First-principles data

According to LAK on r2SCAN geometries, an O atom (bonded to 2 In, 1 Ga and 1 Zn; 3.80 Å from the defect) at an O vacancy with one H 4.3 Å away (charge +1; as H on metal; the missing O was bonded to 2 In and 1 Ga; the metals nearest to the vacant site are Ga at 1.9 Å, In at 2.4 Å, In at 2.9 Å, Zn at 3.3 Å and Zn at 4.0 Å) in low-density non-crystalline InGaZnO4 (mass density 4.75 g/cm³) (remark: such values missed their lab check; a learned potential made the glass) has a C_Q(¹⁷O) of -2.73 MHz. According to r2SCAN, an O atom (bonded to 2 In, 1 Ga and 1 Zn; 2.73 Å from the defect) at an O vacancy holding one H (charge +1; as H on metal; the missing O was bonded to 4 In; nearest metals In at 2.1 Å, In at 2.2 Å, In at 2.4 Å, In at 2.7 Å and Zn at 3.0 Å) in amorphous In-Ga-Zn oxide (In:Ga:Zn = 2:1:3) (remark: such values missed their lab check; a learned potential made the glass) has a C_Q(¹⁷O) of 2.84 MHz and an asymmetry ηQ of the quadrupole coupling tensor of 0.63. According to HSE06 on r2SCAN geometries, an O atom (bonded to 3 In and 1 Zn; 2.50 Å from the defect) at an O vacancy holding one H (charge +1; as H on metal; the missing O was bonded to 4 In; nearest metals In at 2.0 Å, In at 2.2 Å, In at 2.2 Å, In at 2.3 Å and Ga at 3.3 Å) in In-Ga-Zn oxide (amorphous, 3:2:1 metal atomic ratio) (remark: such values missed their lab check; a learned potential made the glass) has a C_Q(¹⁷O) of 4.26 MHz. According to LAK on r2SCAN geometries, an O atom (bonded to 1 In and 3 Zn; to 4 Zn without the defect; 2.73 Å from the defect) at an O vacancy (charge +2; the missing O was bonded to 3 In and 1 Zn; nearest metals In at 2.2 Å, Zn at 2.2 Å, In at 2.5 Å, In at 2.5 Å and Zn at 3.2 Å) in amorphous indium zinc oxide with an atomic In:Zn ratio of 1:2 (remark: such values missed their lab check; a learned potential made the glass; includes a lasting rearrangement of the glass) has a C_Q(¹⁷O) of 2.54 MHz. According to HSE06 on r2SCAN geometries, an O atom (bonded to 3 Ga at 1.85 to 1.90 Å) in amorphous Ga2O3 (defect-free, quenched sample 6) (remark: such values missed their lab check; a learned potential made the glass) has a C_Q(¹⁷O) of 5.54 MHz. At the HSE06 on r2SCAN geometries level, an O atom (bonded to 3 In; 3.09 Å from the defect) at an O vacancy (charge +2; the missing O was bonded to 1 In and 2 Ga; nearest metals Ga at 2.1 Å, Ga at 2.2 Å, In at 2.8 Å, In at 3.4 Å and In at 3.5 Å) in amorphous In-Ga-Zn oxide (In:Ga:Zn = 3:1:1) (remark: such values missed their lab check; a learned potential made the glass) shows a C_Q(¹⁷O) of 4.28 MHz. According to HSE06 on r2SCAN geometries, an O atom (bonded to 3 Ga; 3.80 Å from the defect) at an O vacancy holding one H (charge +1; as H on metal; the missing O was bonded to 3 Ga; nearest metals Ga at 2.0 Å, Ga at 2.1 Å, Ga at 2.2 Å, In at 3.5 Å and In at 3.7 Å) in amorphous indium gallium oxide with an atomic In:Ga ratio of 1:5 (remark: such values missed their lab check; a learned potential made the glass) has a C_Q(¹⁷O) of 6.21 MHz. According to HSE06 on r2SCAN geometries, an O atom (bonded to 1 In, 1 Ga and 1 Zn; 3.30 Å from the defect) at interstitial H (charge -1; as a hydroxyl; nearest metals Ga at 2.3 Å, Ga at 2.4 Å, In at 2.5 Å, Ga at 2.6 Å and In at 2.9 Å) in amorphous In-Ga-Zn oxide (In:Ga:Zn = 1:2:1) (remark: such values missed their lab check; a learned potential made the glass; metals trap two of the electrons, and in HSE06 such forms are almost never as stable as charge +1; includes a lasting rearrangement of the glass) has a C_Q(¹⁷O) of 5.95 MHz. According to HSE06 on r2SCAN geometries, an O atom (neighbours Ga at 1.88 Å (which has 4 O), Ga at 1.98 Å (5 O), In at 2.20 Å (5 O), In at 2.61 Å (5 O); 2.25 Å from the defect) at an O vacancy (charge 0; the missing O was bonded to 3 In and 1 Ga; nearest metals In at 1.7 Å, In at 2.0 Å, In at 2.4 Å, Ga at 2.4 Å and Ga at 3.4 Å) in amorphous indium gallium oxide with an atomic In:Ga ratio of 1:1 (remark: such values missed their lab check; a learned potential made the glass) has a C_Q(¹⁷O) of 4.09 MHz and an asymmetry ηQ of the quadrupole coupling tensor of 0.50. At the r2SCAN level, an O atom (bonded to 3 In and 1 Zn; 3.42 Å from the defect) at an O vacancy with one H 2.6 Å away (charge -1; as H on metal; the missing O was bonded to 3 In and 1 Zn; the metals nearest to the vacant site are Ga at 1.7 Å, In at 1.7 Å, In at 2.5 Å, In at 2.9 Å and Zn at 3.2 Å) in In-Ga-Zn oxide (amorphous, 4:1:1 metal atomic ratio) (remark: such values missed their lab check; a learned potential made the glass; metals trap two of the electrons, and in HSE06 such forms are almost never as stable as charge +1) shows a C_Q(¹⁷O) of 2.19 MHz and an asymmetry ηQ of the quadrupole coupling tensor of 0.82. At the HSE06 on r2SCAN geometries level, an O atom (bonded to 3 Ga at 1.87 to 1.92 Å) (the higher in coupling of 2 such) in amorphous gallium zinc oxide with an atomic Ga:Zn ratio of 5:1 (defect-free, quenched sample 5) (remark: such values missed their lab check; a learned potential made the glass) shows a C_Q(¹⁷O) of 5.37 MHz. According to LAK on r2SCAN geometries, an O atom (bonded to 2 In and 1 Ga; 3.61 Å from the defect) at an O vacancy with one H 4.4 Å away (charge +1; as H on metal; the missing O was bonded to 1 In and 2 Ga; the metals nearest to the vacant site are Ga at 2.1 Å, Ga at 2.5 Å, In at 2.7 Å, In at 3.1 Å and Ga at 3.2 Å) in amorphous indium gallium oxide with an atomic In:Ga ratio of 2:1 (remark: such values missed their lab check; a learned potential made the glass) has a C_Q(¹⁷O) of 5.55 MHz. At the r2SCAN level, an O atom (bonded to 3 Ga; 2.77 Å from the defect) at an O vacancy holding two H (charge +2; as one H on metal and a hydroxyl; the missing O was bonded to 2 Ga and 1 Zn; nearest metals Ga at 1.9 Å, Ga at 1.9 Å, Ga at 3.5 Å, Zn at 3.8 Å and Ga at 3.8 Å) in amorphous gallium zinc oxide with an atomic Ga:Zn ratio of 1:1 (remark: such values missed their lab check; a learned potential made the glass; includes a lasting rearrangement of the glass) shows a C_Q(¹⁷O) of 4.28 MHz and an asymmetry ηQ of the quadrupole coupling tensor of 0.52. At the HSE06 on r2SCAN geometries level, an O atom (bonded to 2 Ga and 1 Zn at 1.86 to 2.00 Å) in In-Ga-Zn oxide (amorphous, 1:4:1 metal atomic ratio) (defect-free, quenched sample 6) (remark: such values missed their lab check; a learned potential made the glass) shows a C_Q(¹⁷O) of 5.18 MHz. According to r2SCAN, an O atom (bonded to 2 In and 1 Ga; 2.03 Å from the defect) at interstitial H (charge +1; as a hydroxyl; nearest metals Zn at 2.6 Å, In at 2.6 Å, In at 2.7 Å, In at 2.7 Å and In at 2.8 Å) in In-Ga-Zn oxide (amorphous, 5:1:3 metal atomic ratio) (remark: such values missed their lab check; a learned potential made the glass) has a C_Q(¹⁷O) of 4.83 MHz and an asymmetry ηQ of the quadrupole coupling tensor of 0.12. At the r2SCAN level, an O atom (bonded to 4 Zn; 3.76 Å from the defect) at an O vacancy holding two H (charge +2; as one H on metal and a hydroxyl; the missing O was bonded to 4 Zn; nearest metals Zn at 1.9 Å, Zn at 2.0 Å, Zn at 2.2 Å, Zn at 2.4 Å and Zn at 2.7 Å) in amorphous indium zinc oxide with an atomic In:Zn ratio of 1:5 (remark: such values missed their lab check; a learned potential made the glass) shows a C_Q(¹⁷O) of -2.41 MHz and an asymmetry ηQ of the quadrupole coupling tensor of 0.77. According to LAK on r2SCAN geometries, an O atom (bonded to 3 Ga; 3.81 Å from the defect) at an O vacancy (charge +2; the missing O was bonded to 2 Ga and 1 Zn; nearest metals Zn at 2.2 Å, Ga at 2.9 Å, Ga at 3.4 Å, Ga at 3.4 Å and Zn at 3.4 Å) in amorphous Ga-Zn oxide (Ga:Zn = 2:1) (remark: such values missed their lab check; a learned potential made the glass; includes a lasting rearrangement of the glass) has a C_Q(¹⁷O) of 4.62 MHz. At the r2SCAN level, an O atom (bonded to 1 Ga and 2 Zn; 2.94 Å from the defect) at an O vacancy holding two H (charge 0; as two H on metals; the missing O was bonded to 1 Ga and 3 Zn; nearest metals Ga at 1.6 Å, Zn at 2.1 Å, Zn at 2.2 Å, Zn at 3.0 Å and Zn at 3.5 Å) in amorphous Ga-Zn oxide (Ga:Zn = 1:5) (remark: such values missed their lab check; a learned potential made the glass; includes a lasting rearrangement of the glass) shows a C_Q(¹⁷O) of 3.96 MHz and an asymmetry ηQ of the quadrupole coupling tensor of 0.06. At the LAK on r2SCAN geometries level, an O atom (bonded to 2 In and 1 Zn; to 2 In and 2 Zn without the defect; 2.58 Å from the defect) at an O vacancy with one H 2.1 Å away (charge -1; as H on metal; the missing O was bonded to 3 In; the metals nearest to the vacant site are In at 1.7 Å, In at 1.8 Å, In at 2.2 Å, In at 3.6 Å and In at 3.9 Å) in amorphous indium zinc oxide with an atomic In:Zn ratio of 5:1 (remark: such values missed their lab check; a learned potential made the glass; the structure isn't a minimum in HSE06; metals trap two of the electrons, and in HSE06 such forms are almost never as stable as charge +1) shows a C_Q(¹⁷O) of 4.87 MHz. At the LAK on r2SCAN geometries level, an O atom (bonded to 3 Zn; 3.40 Å from the defect) at an O vacancy holding one H (charge +1; as H on metal; the missing O was bonded to 1 Ga and 3 Zn; nearest metals Ga at 1.9 Å, Zn at 2.0 Å, Zn at 2.5 Å, Zn at 2.6 Å and Zn at 3.5 Å) in amorphous gallium zinc oxide with an atomic Ga:Zn ratio of 1:2 (remark: such values missed their lab check; a learned potential made the glass) shows a C_Q(¹⁷O) of 2.65 MHz. At the HSE06 on r2SCAN geometries level, an O atom (bonded to 1 In and 2 Ga; 3.21 Å from the defect) at interstitial H (charge -1; as a hydroxyl; nearest metals Ga at 2.6 Å, In at 2.7 Å, In at 2.7 Å, Zn at 2.8 Å and Zn at 2.8 Å) in In-Ga-Zn oxide (amorphous, 3:1:2 metal atomic ratio) (remark: such values missed their lab check; a learned potential made the glass; metals trap two of the electrons, and in HSE06 such forms are almost never as stable as charge +1; includes a lasting rearrangement of the glass) shows a C_Q(¹⁷O) of 5.74 MHz. According to LAK on r2SCAN geometries, an O atom (bonded to 1 Ga and 3 Zn; 3.00 Å from the defect) at an O vacancy (charge 0; the missing O was bonded to 2 In and 1 Ga; nearest metals In at 1.6 Å, Ga at 1.7 Å, In at 2.4 Å, Zn at 3.3 Å and In at 3.6 Å) in In-Ga-Zn oxide (amorphous, 5:1:6 metal atomic ratio) (remark: such values missed their lab check; a learned potential made the glass; it may ionize in a larger cell; the sign means little, as η is near 1) has a C_Q(¹⁷O) of -2.47 MHz. At the r2SCAN level, an O atom (bonded to 3 Ga at 1.82 to 1.99 Å) in amorphous indium gallium oxide with an atomic In:Ga ratio of 1:2 (defect-free, quenched sample 4) (remark: such values missed their lab check; a learned potential made the glass) shows a C_Q(¹⁷O) of 5.37 MHz and an asymmetry ηQ of the quadrupole coupling tensor of 0.52. At the r2SCAN level, an O atom (bonded to 3 In; 2.82 Å from the defect) at an O vacancy (charge 0; the missing O was bonded to 4 In; nearest metals In at 1.5 Å, In at 1.9 Å, In at 2.4 Å, In at 2.6 Å and In at 3.7 Å) in amorphous In-Ga-Zn oxide (In:Ga:Zn = 10:1:1) (remark: such values missed their lab check; a learned potential made the glass; includes a lasting rearrangement of the glass) shows a C_Q(¹⁷O) of 4.17 MHz and an asymmetry ηQ of the quadrupole coupling tensor of 0.47.